First-principles data

CdHgZn2Te4 in No. 82
functional: r2SCAN+D3(BJ)
ΔHf: -0.4 eV/atom

NaBrF2 in P63/mmc, at 16 GPa
functional: r2SCAN
lowest optical-branch frequency at the BZ center (negative for an imaginary mode): -104.1 cm^-1

Nb2CuC in No. 166
functional: SevenNet-0 (machine-learned potential)
c44: 61.41 GPa
Poisson's ratio νH in the Hill approximation: 0.334
polycrystalline P-wave velocity: 5.179 km s⁻¹
aggregate shear-wave velocity VS: 2.587 km s⁻¹
Debye temperature from elastic wave velocities: 357.2 K

HfTiS4 in No. 164, +3.6% biaxial strain in the (0001) plane, other dimensions held
functional: r2SCAN+D3(BJ)
mean nearest-neighbour (NN) spacing: 2.510 angstrom
shortest center-to-vertex distance in the Hf coordination polyhedron: 2.542 angstrom
largest Hf–ligand distance in the first coordination shell: 2.542 angstrom

MgCdZn2S4 in No. 8
functional: optPBE-vdW
ΔHf: -1.0 eV/atom

Sr2SH2 in I4/mmm
functional: r2SCAN
atomic volume: 19 A^3/atom

InGa2AlSb4 in No. 82, +3% uniaxial strain along [110]
functional: r2SCAN+SOC
atomic volume: 31 A^3/atom

KCdYF6 in No. 149
functional: PBEsol
ΔHf: -3.1 eV/atom

Mo3SSe2Te3 in No. 156
functional: LDA
calculated band gap: 0.0 eV

SnZrSSe3 in P3m1
functional: SCAN
remark: doubtful: it includes the strain energy of another functional's geometry
ΔHf: -1.0 eV/atom

NbWSiC3 in No. 156
functional: HSE06
remark: without LO-TO splitting
highest-frequency Γ mode without LO–TO splitting: 764 cm^-1

Fe2RuCo3Ga6 in No. 12
functional: r2SCAN+rVV10
remark: doubtful
net magnetic moment μ: 0.2 μB/atom

Pt3Zn5 in No. 65
functional: r2SCAN+SOC
atomic volume: 14 A^3/atom

SrNiSeO6 in P312
functional: HISS+SOC
atomic volume: 12 A^3/atom

Ti2Cd in I4/mmm
functional: BEEF-vdW
lowest optical-branch frequency at the BZ center (negative for an imaginary mode): 101.3 cm^-1

HfTiSi in No. 139
functional: r2SCAN
ρab (phonon-limited, 300 K): 33.09 uOhm cm
c-axis electron-phonon resistivity at 300 K: 36.32 uOhm cm
electron-phonon interaction constant lambda: 0.513
electronic mean free path at T = 300 K: 3.645 nm

Pb4CdS5 in No. 166, on the lattice of Pb4CdSe5
functional: PBEsol
mean nearest-neighbour (NN) spacing: 2.984 angstrom
⟨dNN⟩ (S site, 6-fold coordination): 3.005 angstrom

SrTiF6 (strontium fluorotitanate) in No. 166
functional: r2SCAN
atomic volume: 13 A^3/atom

TiIr in Cmmm
functional: HSE06
density of states within about 0.2 eV of the Fermi energy: 0.324 states/eV per atom
mean Fermi speed: 3.983 10⁵ m/s
isotropic shear modulus μ (Hill approximation): 89.13 GPa
Young's modulus E in the Hill approximation: 239.2 GPa
Poisson's ratio νH in the Hill approximation: 0.342
polycrystalline P-wave velocity: 5.235 km s⁻¹

BaSrTe2 in No. 166
functional: r2SCAN
lowest optical-branch frequency at the BZ center (negative for an imaginary mode): 78.21 cm^-1
mean clamped-ion dielectric constant: 5.343
n_avg (long-wavelength limit, mean over directions): 2.312
birefringence (ne − no): 0.006

Mg2Sn3PbAs4 in No. 6
functional: r2SCAN
polycrystalline P-wave velocity: 3.583 km s⁻¹
aggregate shear-wave velocity VS: 2.041 km s⁻¹
Debye temperature from elastic wave velocities: 231.3 K

GeO in Imm2
functional: optPBE-vdW
atomic volume: 21 A^3/atom

BaCuSn3 in No. 107, +0.5% biaxial strain in the (100) plane
functional: r2SCAN+SOC
density of states within about 0.2 eV of the Fermi energy: 0.241 states/eV per atom

In4NP2As in Cm
functional: LDA
ΔHf: -0.1 eV/atom

Pd3TeSe5 in No. 146
functional: r2SCAN+D3(BJ)
atomic volume: 21 A^3/atom

Zn2TeCl2 in C2/m
functional: r2SCAN+D3(BJ)
atomic volume: 24 A^3/atom

ZnAlGaSe3Te in No. 1
functional: PBEsol
ΔHf: -0.6 eV/atom

Sc2SiGeSe6 in No. 146, -3% biaxial strain in the (0001) plane
functional: HSE06+D3(BJ)
lowest optical-branch frequency at the BZ center (negative for an imaginary mode): 89.31 cm^-1

Ti2Mo2SSe7 in No. 156
functional: r2SCAN+rVV10
atomic volume: 21 A^3/atom

LiSrCuF6 in No. 149, +1.5% uniaxial strain along [1-100]
functional: HSE06
maximum site-projected spin moment: 1.313 μ_B
strain energy: 0.545 meV atom⁻¹
uniaxial stress (+ tensile, − compressive): 0.874 GPa

CdSnS3 in R-3, on the lattice of ZnSnS3
functional: LDA
calculated band gap: 0.5 eV

Li3Zn in P4/mmm
functional: LDA
remark: doubtful
mean Fermi speed: 6.066 10⁵ m/s